At the r²SCAN+rVV10 level, W3NbSe5Te3 (P3m1) (+3% uniaxial strain along [0001], other dimensions held) shows a ⟨dNN⟩ of 2.602 Å, a shortest Se–X distance (X in the first shell) of 2.548 Å and a distance from Se to its farthest first-shell neighbor of 2.571 Å. According to WC, Sn3SeTe2 (I4/mmm) (+1% uniaxial strain along [001]) has a cell volume per atom of 30.4 A^3/atom.